Computed values

formula, symmetry, case, method, remark, result
ZrBe2, "P6/mmm, No. 191", crystal structure from r2SCAN, DFT (r2SCAN), the lattice has imaginary phonons at 295 K in one or more functionals, "(ρ₀λ)_a, constant mean free path 12.4 ×10⁻¹⁶ Ω m²; c-axis ρ₀λ figure of merit in the constant-mean-free-path approximation 6.80 ×10⁻¹⁶ Ω m²; ρλ product (constant mean free path, from the direction-averaged conductivity) 9.74 ×10⁻¹⁶ Ω m²"
LuIr3B2, "P6/mmm, No. 191", -, RPBE, not checked against measurements; the phonons aren't converged; the lattice has imaginary phonons at 295 K in one or more functionals, "(ρ₀λ)_a, constant mean free path 27.9 ×10⁻¹⁶ Ω m²; c-axis ρ₀λ figure of merit in the constant-mean-free-path approximation 8.02 ×10⁻¹⁶ Ω m²; product of bulk resistivity and electron mean free path, averaged over current directions, with constant mean free path 15.3 ×10⁻¹⁶ Ω m²"
Rh2Si, "Pnma, No. 62", "structure optimized with r2SCAN, axes chosen so that c > a > b", LAK, -, "(ρ₀λ)_a, constant mean free path 16.1 ×10⁻¹⁶ Ω m²; b-axis ρ₀λ figure of merit in the constant-mean-free-path approximation 16.0 ×10⁻¹⁶ Ω m²; c-axis ρ₀λ figure of merit in the constant-mean-free-path approximation 11.5 ×10⁻¹⁶ Ω m²; ρλ product (constant mean free path, from the direction-averaged conductivity) 14.2 ×10⁻¹⁶ Ω m²"
Zr3O, R-3c, r2SCAN structure, DFT (PBEsol), -, "(ρ₀λ)_a, constant mean free path 47.1 ×10⁻¹⁶ Ω m²; c-axis ρ₀λ figure of merit in the constant-mean-free-path approximation 20.1 ×10⁻¹⁶ Ω m²; ρλ product (constant mean free path, from the direction-averaged conductivity) 32.5 ×10⁻¹⁶ Ω m²"
LiBi, "P4/mmm, No. 123", crystal structure from r2SCAN, r²SCAN with spin–orbit coupling, -, "(ρ₀λ)_a, constant mean free path 10.6 ×10⁻¹⁶ Ω m²; c-axis ρ₀λ figure of merit in the constant-mean-free-path approximation 21.4 ×10⁻¹⁶ Ω m²; ρλ product (constant mean free path, from the direction-averaged conductivity) 12.7 ×10⁻¹⁶ Ω m²"
MAX-phase Ti2AlN, -, -, r²SCAN with spin–orbit coupling, not checked against measurements, "(ρ₀λ)_a, constant mean free path 13.6 ×10⁻¹⁶ Ω m²; c-axis ρ₀λ figure of merit in the constant-mean-free-path approximation 14.4 ×10⁻¹⁶ Ω m²; product of bulk resistivity and electron mean free path, averaged over current directions, with constant mean free path 13.8 ×10⁻¹⁶ Ω m²"
Ti2Rh, "I4/mmm, No. 139", crystal structure from r2SCAN, DFT (r2SCAN), -, "(ρ₀λ)_a, constant mean free path 12.9 ×10⁻¹⁶ Ω m²; c-axis ρ₀λ figure of merit in the constant-mean-free-path approximation 22.1 ×10⁻¹⁶ Ω m²; ρλ product (constant mean free path, from the direction-averaged conductivity) 15.0 ×10⁻¹⁶ Ω m²"
LaAuCd, "P-62m, No. 189", crystal structure from r2SCAN, LAK, -, "(ρ₀λ)_a, constant mean free path 19.2 ×10⁻¹⁶ Ω m²; c-axis ρ₀λ figure of merit in the constant-mean-free-path approximation 11.4 ×10⁻¹⁶ Ω m²; ρλ product (constant mean free path, from the direction-averaged conductivity) 15.6 ×10⁻¹⁶ Ω m²"
BaAlGeF, "P4/nmm, No. 129", crystal structure from r2SCAN, hybrid DFT (HSE06), it may really have a gap in this method, "(ρ₀λ)_a, constant mean free path 67.7 ×10⁻¹⁶ Ω m²; c-axis ρ₀λ figure of merit in the constant-mean-free-path approximation 48200 ×10⁻¹⁶ Ω m²; ρλ product (constant mean free path, from the direction-averaged conductivity) 101 ×10⁻¹⁶ Ω m²"
Pd2Tl, "Pnma, No. 62", "structure optimized with r2SCAN, axes chosen so that c > a > b", hybrid DFT (HSE06), -, "(ρ₀λ)_a, constant mean free path 28.8 ×10⁻¹⁶ Ω m²; b-axis ρ₀λ figure of merit in the constant-mean-free-path approximation 12.5 ×10⁻¹⁶ Ω m²; c-axis ρ₀λ figure of merit in the constant-mean-free-path approximation 10.7 ×10⁻¹⁶ Ω m²; ρλ product (constant mean free path, from the direction-averaged conductivity) 14.4 ×10⁻¹⁶ Ω m²"
SrPt3Al2, "P6/mmm, No. 191", crystal structure from r2SCAN, DFT (PBEsol), -, "(ρ₀λ)_a, constant mean free path 35.4 ×10⁻¹⁶ Ω m²; c-axis ρ₀λ figure of merit in the constant-mean-free-path approximation 7.52 ×10⁻¹⁶ Ω m²; ρλ product (constant mean free path, from the direction-averaged conductivity) 15.8 ×10⁻¹⁶ Ω m²"
L12 TaIr3, -, crystal structure from r2SCAN, DFT (r2SCAN), -, "product of bulk resistivity and electron mean free path, ρ₀λ, for constant mean free path 13.8 ×10⁻¹⁶ Ω m²"
V-phase Sc2AlSi2, -, crystal structure from r2SCAN, DFT (r2SCAN), -, "(ρ₀λ)_a, constant mean free path 22.9 ×10⁻¹⁶ Ω m²; c-axis ρ₀λ figure of merit in the constant-mean-free-path approximation 20.6 ×10⁻¹⁶ Ω m²; ρλ product (constant mean free path, from the direction-averaged conductivity) 22.1 ×10⁻¹⁶ Ω m²"
SrPdTl2, Cmcm, "r2SCAN structure, axes a < c < b", LAK, -, "(ρ₀λ)_a, constant mean free path 13.0 ×10⁻¹⁶ Ω m²; b-axis ρ₀λ figure of merit in the constant-mean-free-path approximation 18.3 ×10⁻¹⁶ Ω m²; c-axis ρ₀λ figure of merit in the constant-mean-free-path approximation 17.1 ×10⁻¹⁶ Ω m²; ρλ product (constant mean free path, from the direction-averaged conductivity) 15.8 ×10⁻¹⁶ Ω m²"
SrPdIn2, Cmcm, "r2SCAN structure, axes a < c < b", DFT (PBEsol), -, "(ρ₀λ)_a, constant mean free path 19.3 ×10⁻¹⁶ Ω m²; b-axis ρ₀λ figure of merit in the constant-mean-free-path approximation 19.5 ×10⁻¹⁶ Ω m²; c-axis ρ₀λ figure of merit in the constant-mean-free-path approximation 14.5 ×10⁻¹⁶ Ω m²; ρλ product (constant mean free path, from the direction-averaged conductivity) 17.4 ×10⁻¹⁶ Ω m²"
YAgSb2, "P4/nmm, No. 129", crystal structure from r2SCAN, DFT (r2SCAN), -, "(ρ₀λ)_a, constant mean free path 17.9 ×10⁻¹⁶ Ω m²; c-axis ρ₀λ figure of merit in the constant-mean-free-path approximation 82.9 ×10⁻¹⁶ Ω m²; ρλ product (constant mean free path, from the direction-averaged conductivity) 24.3 ×10⁻¹⁶ Ω m²"